With MS2, we obtain for orthorhombic copper germanium selenide (+1% biaxial (001) strain at constant perpendicular cell length) a density of states within about 0.2 eV of the Fermi energy of 0.141 states/eV per atom. Calculations on SnWO5 (Amm2) (+2% biaxial strain in the (010) plane, other dimensions held) with DFT-PBEsol (remark: doubtful) yield a min. O–1NN distance of 1.780 Å and a longest O bond length in the first coordination shell of 2.099 Å. With PBE+U, we obtain for GdO7RbTa2 (P4/mmm, No. 123) a net magnetization of 0.64 Bohr magnetons per atom. With PBE+U, we obtain for LaO7Rb2V2 (P-1, No. 2) a formation energy from the elements of -2.69 eV per atom. Calculations on Au3Co3Ru2 (P4mm, No. 99) (+2% strain applied along the [100] axis) with RPBE yield a density of states within about 0.2 eV of the Fermi energy of 1.071 states/eV per atom, a spin polarization near EF of -36.46 % and a largest local spin magnetic moment μ_spin of 1.909 μB. With DFT-r2SCAN, we obtain for FeGe2LaPd (F222, No. 22) (-2.4% biaxial (001) strain at constant perpendicular cell length) a density of states within about 0.4 eV of the Fermi energy of 0.558 states/eV per atom and a largest local spin magnetic moment μ_spin of 2.717 μB. Calculations on HfO8V3 (Immm, No. 71) (at a pressure of 3 GPa) with DFT-PBE yield an atomic volume of 10.5 Å³ per atom. Calculations on molybdenum diboride (P63/mmc, No. 194) with LAK yield a calculated bandgap of 0.00 eV. Measurements on MoB2 (hexagonal, P6/mmm) find a band gap of 0 eV (metallic, no gap).